First-principles data

Compound  Space group  Functional  Effective mass of electrons [m0]
kesterite SnAg2CdS4  -  DFT (r2SCAN)  0.13
Na2SrSnCl6  R3  DFT (r2SCAN)  1.35
Sn3SiO8  Immm  DFT-PBEsol  0.22
ZnMg3Ge2O8  Cm  DFT-PBEsol  0.29